DFT results

We ran r²SCAN on Zr2NiAl3 [#166] and found that its shear modulus is 95.1 GPa, its Young's modulus is 230 GPa, its Poisson ratio is 0.21, its density is 5.37 g/cm³, its hydrostatic bulk modulus is 131 GPa and its universal anisotropy index is 0.01. When Nb2CSe [P63/mmc] is calculated with r²SCAN, the shear modulus is 79.2 GPa, the Young's modulus is 205 GPa, the Poisson ratio is 0.29, the density is 7.69 g/cm³, the hydrostatic bulk modulus is 161 GPa and the universal anisotropy index is 0.20. When NiFeN [P4/mmm] is calculated with r²SCAN, the shear modulus is 92.7 GPa, the Young's modulus is 241 GPa, the Poisson ratio is 0.30, the density is 7.31 g/cm³, the hydrostatic bulk modulus is 196 GPa and the universal anisotropy index is 1.1. When La5RuSi2 [#55] is calculated with r²SCAN, the shear modulus is 25.0 GPa, the Young's modulus is 64.9 GPa, the Poisson ratio is 0.30, the density is 6.19 g/cm³, the hydrostatic bulk modulus is 52.5 GPa and the universal anisotropy index is 0.25. When Na6OsO6 [#148] is calculated with r²SCAN, the shear modulus is 35.4 GPa, the Young's modulus is 85.9 GPa, the Poisson ratio is 0.21, the density is 4.26 g/cm³, the hydrostatic bulk modulus is 45.9 GPa and the universal anisotropy index is 1.5. We ran r2SCAN+rVV10 on La8As3Te4Se [#166] and found that its shear modulus is 35.9 GPa, its Young's modulus is 91.2 GPa, its Poisson ratio is 0.27, its density is 6.37 g/cm³, its hydrostatic bulk modulus is 65.5 GPa and its universal anisotropy index is 1.9. We ran r²SCAN on CuInSiS4 [#82] and found that its shear modulus is 23.6 GPa, its Young's modulus is 60.7 GPa, its Poisson ratio is 0.29, its density is 3.64 g/cm³, its hydrostatic bulk modulus is 46.9 GPa and its universal anisotropy index is 1.2. When SrAgGa2 [Cmcm] is calculated with r²SCAN, the shear modulus is 32.3 GPa, the Young's modulus is 80.6 GPa, the Poisson ratio is 0.25, the density is 6.33 g/cm³, the hydrostatic bulk modulus is 52.6 GPa and the universal anisotropy index is 0.20.